Computed values

When a neutral Ir vacancy in LaIrAl in Pnma (24-atom cell, from the pure elements) is calculated with rev-vdW-DF2 (remark: doubtful: it includes the strain energy of another functional's geometry), the formation energy E_f is 2.00 eV.

We ran PET-OMat-S (machine-learned potential) on a neutral Ag vacancy defect (14-fold site) in Sc₄ZrAg₃ in P4/mmm, no. 123 (32-atom cell, from the pure elements) and found that its formation energy E_f is 1.48 eV.

We ran optB88-vdW on a neutral Mn vacancy in AgMnO2 in C2/m (36-atom cell, from the pure elements) (remark: not the ground state; doubtful: it includes the strain energy of another functional's geometry) and found that its formation energy E_f is 2.40 eV.

We ran MACE-MPA-0 (machine-learned potential) on neutral antisite Ru on the Al sublattice (site 2 of 6) in Ru₄IrNiAl₆ in P4mm, no. 99 (48-atom cell, from the pure elements) and found that its formation energy E_f is 3.32 eV.

We ran HSE06 on a neutral N vacancy (site 8 of 8) in In2GaAl5N8 in Cm (32-atom cell, from the pure elements) (remark: doubtful: it includes the strain energy of another functional's geometry) and found that its formation energy E_f is 4.85 eV.

When a neutral C interstitial in Ca8AuBi5 in I-4 (28-atom cell, from the pure elements) is calculated with PBEsol, the formation energy E_f is 2.98 eV.

When a neutral As interstitial in Ta2Nb2As5P3 in Cm (36-atom cell, from the pure elements) is calculated with HSE06 (remark: doubtful: it includes the strain energy of another functional's geometry), the formation energy E_f is 4.26 eV.

When a neutral Cu vacancy in La2Cu3Al in P63/mmc (36-atom cell, from the pure elements) is calculated with r2SCAN, the formation energy E_f is 0.99 eV.

We ran r2SCAN-L on a neutral Pd vacancy defect (site 2 of 5) in Mg₃Pd₁₂Al in P4/mmm, no. 123 (32-atom cell, from the pure elements) (remark: doubtful: it includes the strain energy of another functional's geometry) and found that its formation energy E_f is 0.80 eV.

We ran r2SCAN on a neutral Pd vacancy (4-fold site) in La2Pd3ZnGe4 in P-4m2 (30-atom cell, from the pure elements) and found that its formation energy E_f is 1.86 eV.

We ran r2SCAN on a neutral Mg vacancy (14-fold site) in Mg6Ag5Sn in C2/m (24-atom cell, from the pure elements) and found that its formation energy E_f is 1.15 eV.

We ran r2SCAN on neutral antisite Sr on the Sn sublattice (8-fold site) in Sr₅Au₂Sn₅ in C2/m, no. 12 (36-atom cell, from the pure elements) (remark: doubtful: a label or description may not fit the structure that was computed) and found that its formation energy E_f is 1.11 eV.

We ran MACE-MPA-0+D3(BJ) (machine-learned potential) on a neutral Mg vacancy defect (site 2 of 2) in MgZnO₂ in P4̄2₁m, no. 113 (32-atom cell, from the pure elements) and found that its formation energy E_f is 7.23 eV.

We ran HSE06 on a neutral Al vacancy defect (site 5 of 5) in In₃Al₅P₆Sb₂ in Cm, no. 8 (48-atom cell, from the pure elements) (remark: doubtful: it includes the strain energy of another functional's geometry) and found that its formation energy E_f is 5.37 eV.

When a neutral Pd vacancy defect (site 2 of 5) in Mg₃Pd₁₂Ag in P4/mmm, no. 123 (32-atom cell, from the pure elements) is calculated with r2SCAN+D3(BJ)-ATM, the formation energy E_f is 1.20 eV.

When a neutral B interstitial defect in Ni₃Cu in I4/mmm, no. 139 (32-atom cell, Ni-rich) is calculated with PBEsol, the formation energy E_f is -0.47 eV.